DFT results

When TiV3Ru4 (space group Pmmm) is calculated with r²SCAN, the resistivity times mean free path along worst axis is 12.4 ×10⁻¹⁶ Ω m² and the spin polarisation of current is 20 %.

When MgZr5Zn4 (space group P4/mmm) is calculated with r²SCAN, the electrons per atom (filled shells, Zr 4d) is 3.5, the band centre from the Fermi level (filled shells, Zr 4d) is -1.60 eV, the electrons per atom (filled shells, Zn 3d) is 9.9 and the band centre from the Fermi level (filled shells, Zn 3d) is -7.27 eV.

When dellaite (Ca6Si3O11(OH)2) is calculated with r²SCAN, the calculated band gap is 5.3 eV.

We ran r²SCAN on ScWRh6 (space group P4/mmm) and found that its mean Bader charge (Sc) is 1.60 e, its mean Bader charge (W) is 1.13 e and its mean Bader charge (Rh) is -0.45 e.